Calculated properties

compound, space group, case, method, remark, result
Sr2ScPt4Zn3, P-4m2, -, r2SCAN, -, a-axis length 4.242 Å; cell parameter along the c axis 11.20 Å
NiTiSb, F-43m, "Bi_Sb, 1 out of 8", r2SCAN, -, a-axis length 5.928 Å; average distance from the dopant site to its 4 nearest neighbors 2.626 Å; ΔV/V (per-atom volumes) 0.897 %
Mn₂Ge, P6₃/mmc, -, PBEsol, -, a-axis length 4.110 Å; cell parameter along the c axis 4.976 Å
In7P2As2Sb3, P1, "Sn substituting for Sb (site 1 of 3), 1 in 6", PBEsol, -, a-axis length 4.332 Å; cell parameter along the b axis 9.885 Å; cell parameter along the c axis 10.82 Å; average distance from the dopant site to its 4 nearest neighbors 2.771 Å; ΔV/V (per-atom volumes) -0.080 %
SnGe3SeTe3, Cm, -, HSE06, -, a-axis length 14.13 Å; cell parameter along the b axis 4.191 Å; cell parameter along the c axis 7.709 Å
WMn₃O₆, R3, "Au_Mn (site 2 of 3), 1 out of 12", r2SCAN, -, a-axis length 5.294 Å; cell parameter along the c axis 14.20 Å; average distance from the dopant site to its 6 nearest neighbors 2.528 Å; ΔV/V (per-atom volumes) 1.644 %
ScTeSe, Cmcm, -, r2SCAN, -, a-axis length 4.035 Å; cell parameter along the b axis 14.69 Å; cell parameter along the c axis 5.487 Å
Ti4AlGeC2, P-6m2, "As substituting for Ge, 1 in 4", r2SCAN, -, a-axis length 3.079 Å; cell parameter along the c axis 13.24 Å; average distance from the dopant site to its 12 nearest neighbors 2.900 Å; ΔV/V (per-atom volumes) -0.064 %
hexagonal diamond Si, P6₃/mmc, "Li_Si, 1 out of 48", r2SCAN, -, a-axis length 3.829 Å; cell parameter along the c axis 6.376 Å; average distance from the dopant site to its 4 nearest neighbors 2.471 Å; ΔV/V (per-atom volumes) 0.422 %
RbSO₂H, C2/m, -, HSE06, -, a-axis length 10.46 Å; cell parameter along the b axis 6.006 Å; cell parameter along the c axis 12.10 Å
orthorhombic CuGeO₃, -, "C_Ge, 1 out of 6", r2SCAN+D3(BJ), not the ground state, a-axis length 8.219 Å; cell parameter along the b axis 2.882 Å; cell parameter along the c axis 4.807 Å; average distance from the dopant site to its 4 nearest neighbors 1.416 Å; ΔV/V (per-atom volumes) -2.969 %
AlMn, P4/mmm, "Sc_Mn, 1 out of 16", PBEsol, -, a-axis length 2.744 Å; cell parameter along the c axis 3.475 Å; average distance from the dopant site to its 12 nearest neighbors 2.735 Å; ΔV/V (per-atom volumes) 2.691 %
YS, -, "slab cut parallel to the (001) plane, ≈11-Å-thick layer", PBEsol, -, a-axis length 3.858 Å; mean NN distance 2.689 Å; thickness d from the bottommost to the topmost atom 8.550 Å
La₃Ba₅S₈, R-3m, "Cl_S (next to 4 Ba and 2 La), 1 out of 16", r2SCAN, -, a-axis length 8.699 Å; cell parameter along the c axis 21.66 Å; average distance from the dopant site to its 6 nearest neighbors 3.167 Å; ΔV/V (per-atom volumes) -0.152 %
ZrAgScSe₄, Imma, "Te_Se (next to 1 Ag, 2 Sc and 1 Zr), 1 out of 32", r2SCAN, -, a-axis length 7.936 Å; cell parameter along the b axis 7.984 Å; cell parameter along the c axis 11.26 Å; average distance from the dopant site to its 4 nearest neighbors 2.845 Å; ΔV/V (per-atom volumes) 0.673 %
Nb₂PdS₄Se₂, C2/m, -, r2SCAN+D3(BJ), -, a-axis length 12.12 Å; cell parameter along the b axis 3.304 Å; cell parameter along the c axis 9.955 Å
Ca₃PClBr₂, P4/mmm, -, HSE06, -, a-axis length 5.787 Å; cell parameter along the c axis 5.905 Å; ρ_calc 2.910 g/cc; mean NN distance 2.893 Å; average bond length from Br to its 4 closest atoms 2.923 Å
ZnBaCO₃F₂, P6₃/m, "B_C, B doping level: 25%", HSE06, -, a-axis length 4.888 Å; cell parameter along the c axis 9.938 Å; average distance from the dopant site to its 3 nearest neighbors 1.345 Å; ΔV/V (per-atom volumes) 0.446 %
BiSn₂Ag, P2₁/m, -, PBEsol, -, a-axis length 4.195 Å; cell parameter along the b axis 8.636 Å; cell parameter along the c axis 5.848 Å; ρ_calc 9.193 g/cc; mean NN distance 2.965 Å; conventional unit cell angle β 109.1 degrees
InHg₂CuSe₄, Cm, -, r2SCAN, -, a-axis length 15.74 Å; cell parameter along the b axis 4.228 Å; cell parameter along the c axis 7.297 Å; ρ_calc 6.900 g/cc; mean NN distance 2.525 Å; conventional unit cell angle β 117.5 degrees
Nb₂Ta₃Hf₂C₇, I4mm, "N_C (site 6 of 7), N doping level: 7.14%", r2SCAN, -, a-axis length 3.187 Å; cell parameter along the c axis 31.62 Å; average distance from the dopant site to its 6 nearest neighbors 2.288 Å; ΔV/V (per-atom volumes) -0.296 %
RbPt2S3, R-3m, "Co substituting for Pt (6-fold site), 1 in 8", PBEsol, -, a-axis length 6.992 Å; cell parameter along the c axis 20.06 Å; average distance from the dopant site to its 6 nearest neighbors 2.279 Å; ΔV/V (per-atom volumes) -1.729 %
ordered MoS₀.₅Te₁.₅, P3m1, -, r2SCAN+rVV10, -, a-axis length 3.445 Å; cell parameter along the c axis 27.42 Å
ordered Sn₀.₃₇₅Ge₀.₃₇₅Si₀.₂₅, Pm, "Tl_Sn (next to 2 Ge, 1 Si and 1 Sn), 1 out of 12", r2SCAN, -, a-axis length 7.319 Å; cell parameter along the b axis 4.201 Å; cell parameter along the c axis 7.321 Å; average distance from the dopant site to its 4 nearest neighbors 2.637 Å; ΔV/V (per-atom volumes) 0.211 %
Y3InS, Cmcm, "P substituting for S, 1 in 6", r2SCAN, -, a-axis length 3.965 Å; cell parameter along the b axis 12.98 Å; cell parameter along the c axis 10.34 Å; average distance from the dopant site to its 6 nearest neighbors 2.712 Å; ΔV/V (per-atom volumes) 0.568 %
Ga2SeTe2, Cc, "Cl substituting for Se, 1 in 6", r2SCAN, -, a-axis length 12.49 Å; cell parameter along the b axis 7.159 Å; cell parameter along the c axis 7.959 Å; average distance from the dopant site to its 2 nearest neighbors 2.408 Å; ΔV/V (per-atom volumes) 0.914 %
CuCa₂N₂, I4/mmm, "Cd_Cu, 1 out of 9", r2SCAN, -, a-axis length 3.532 Å; cell parameter along the c axis 12.44 Å; average distance from the dopant site to its 2 nearest neighbors 2.013 Å; ΔV/V (per-atom volumes) 1.277 %
ZnBa₂O₃, C2/c, "Na_Ba (site 2 of 2), 1 out of 8", r2SCAN, -, a-axis length 5.751 Å; cell parameter along the b axis 11.32 Å; cell parameter along the c axis 12.58 Å; average distance from the dopant site to its 6 nearest neighbors 2.713 Å; ΔV/V (per-atom volumes) -2.201 %
CuSn4, P4/nbm, -, r2SCAN, -, a-axis length 6.324 Å; cell parameter along the c axis 6.042 Å; ρ_calc 7.400 g/cc; mean NN distance 2.786 Å; minimum interatomic distance 2.786 Å
HfGe3O8, P2/m, "Ag substituting for Ge (site 2 of 2), 1 in 12", HSE06, -, a-axis length 4.520 Å; cell parameter along the b axis 2.991 Å; cell parameter along the c axis 9.057 Å; average distance from the dopant site to its 6 nearest neighbors 2.029 Å; ΔV/V (per-atom volumes) 1.271 %
ordered Mg₀.₅Cd₀.₅S, P-4m2, "Zn_Mg, 1 out of 8", HSE06, -, a-axis length 4.077 Å; cell parameter along the c axis 5.740 Å; average distance from the dopant site to its 4 nearest neighbors 2.375 Å; ΔV/V (per-atom volumes) -0.773 %
ordered In₀.₄Ga₀.₆P₀.₂Sb₀.₈, R3m, -, r2SCAN, -, a-axis length 4.366 Å; cell parameter along the c axis 53.74 Å; ρ_calc 5.372 g/cc; mean NN distance 2.624 Å; minimum interatomic distance 2.366 Å